First-principles data

formula & space group & functional & result \\
\hline
ScCr₂Ga₄ intermetallic & I4/mmm & r2SCAN meta-GGA & C11 168 GPa; C12 74.3 GPa; C13 40.2 GPa; C33 164 GPa; C44 57.4 GPa; C66 85.4 GPa \\
NbFe4Ru & F-43m & r2SCAN meta-GGA & C11 310 GPa; C12 128 GPa; C44 98.2 GPa \\
Y₄Rh₃Zn intermetallic & Pmmm & r2SCAN meta-GGA & C44 46.2 GPa; C55 39.6 GPa; C66 42.3 GPa \\
yttrium copper scandium telluride (YCu₂ScTe₄) & P2/m & r2SCAN+rVV10 & C11 83.4 GPa; C12 30.2 GPa; C13 31.5 GPa; C22 99.7 GPa; C23 31.6 GPa; C33 83.2 GPa \\
cesium lithium bromide (CsLi₂Br₃) & Immm & r2SCAN+rVV10 & C11 30.8 GPa; C12 22.0 GPa; C13 17.8 GPa; C22 34.7 GPa; C23 6.8 GPa; C33 35.1 GPa \\
ScV₂Ga₄ intermetallic & I4/mmm & r2SCAN meta-GGA & C11 213 GPa; C12 96.2 GPa; C13 43.1 GPa; C33 204 GPa; C44 77.6 GPa; C66 122 GPa \\
rhodium selenide (Rh₂Se) & Cmcm & r2SCAN+rVV10 & C44 18.1 GPa; C55 114 GPa; C66 20.1 GPa \\
CuC₃N₇H₄ & P1̄ & r2SCAN+rVV10 & C44 12.8 GPa; C55 3.7 GPa; C66 7.7 GPa; C14 2.6 GPa; C15 -3.8 GPa; C16 -1.4 GPa \\